First-principles data

With r2SCAN, we obtain for ordered GaP₀.₂As₀.₄Sb₀.₄ (space group No. 44) (in the In₅PAs₂Sb₂ lattice) an average nearest-neighbor distance ⟨d_NN⟩ of 2.641 angstrom and a ⟨d⟩ from the Ga site to its 4 NNs of 2.707 angstrom.

With r2SCAN, we obtain for ordered GaAs₀.₆₂₅Sb₀.₃₇₅ (space group No. 160) (in the Al₈As₅Sb₃ lattice) an average nearest-neighbor distance ⟨d_NN⟩ of 2.503 angstrom and a ⟨d⟩ from the Ga site to its 4 NNs of 2.542 angstrom.